| Crystal | Symmetry | Case | Functional | Lowest zone-centre optic mode frequency (negative when imaginary) [cm^-1] |
|---|---|---|---|---|
| C$_{9}$H$_{6}$FeO$_{8}$ | P-1 | - | HSE06+D3(BJ) | 35.54 |
| lead(II) telluride | P6$_{3}$mc | with the lattice vectors of HgTe | PBEsol | -44.39 |
| BaPdBiO$_{6}$ | P312 | - | SevenNet-0 (machine-learned potential) | 87.62 |
| Li2TeBr6 | R-3 | - | MACE-MPA-0+D3(BJ) (machine-learned potential) | 67.94 |